At the r²SCAN ΔSCF level, an In atom (neighbours O at 2.07, 2.09, 2.19, 2.20 and 2.21 Å; nearest metal Ga at 3.22 Å; 1.98 Å from the defect) at an O vacancy (charge +2; the missing O was bonded to 1 In and 2 Ga; nearest metals Ga at 2.0 Å, In at 2.0 Å, Ga at 3.0 Å, Ga at 3.1 Å and Ga at 3.5 Å) in a-InGaZnO (In:Ga:Zn = 2:3:1) (remark: not checked against measurements; a learned potential made the glass; without the cell's charged background, about 0.2 eV higher per unit of positive charge) shows a ΔEB(In 3d) with respect to the pristine-film In average of 0.41 eV.